Simulation summary

When a Zn atom (bonded to 4 O; 2.35 Å from the defect) at interstitial H (charge +1; as a hydroxyl; nearest metals Zn at 2.4 Å, Zn at 2.4 Å, In at 2.7 Å, In at 2.7 Å and In at 2.7 Å) in amorphous InGaZnO4 of low density (5.24 g/cm³) is calculated with HSE06 on r²SCAN geometries (remark: such values missed their lab check; a learned potential made the glass), the QCC C_Q for Zn-67 is 21.7 MHz.